First-principles data

r²SCAN run on ordered Mg₀.₅Zn₀.₅S in Pmc2₁ finished: 11 component of the elastic stiffness tensor in Voigt notation = 106 GPa, 12 component of the elastic stiffness tensor in Voigt notation = 52.6 GPa, 13 component of the elastic stiffness tensor in Voigt notation = 43.4 GPa, 22 component of the elastic stiffness tensor in Voigt notation = 106 GPa, 23 component of the elastic stiffness tensor in Voigt notation = 46.9 GPa, 33 component of the elastic stiffness tensor in Voigt notation = 116 GPa